MgZn2-type Ru₂Zr, spin-paired calculation by r2SCAN => shear modulus 67.4 GPa, Young's modulus 185 GPa
uranyl divanadate (P2₁/c), (10-2) facet by r2SCAN (remark: about 1.0 eV more on a face of like energy) => semilocal electron affinity 5.05 eV, semilocal ionisation energy 7.63 eV
Ta₂Ca₃O₈ (I4₁/a), (100) facet by r2SCAN => surface energy 0.92 J/m²
La2ZrN3 (Immm) by r2SCAN => density 7.17 g/cm³, energy above competing phases 68 meV/atom, cohesive energy 6.27 eV/atom, states at Fermi level 0.26 per eV per atom
Be₂CdTe₃ (Cc) by r2SCAN+rVV10 => volume 25.9 Å³ per atom
CeBa₆O₈ (Fm-3m) by DD-r2SCANH with spin-orbit coupling => theoretical band gap 5.26 eV
ordered Mg₀.₄Cd₀.₂Zn₀.₄Se (I-4m2) by r2SCAN+rVV10 => shear modulus 20 GPa, Young's modulus 54 GPa
calcium tetraboride (P4/mbm) by r2SCAN => magnetic moment 0.00 μB per atom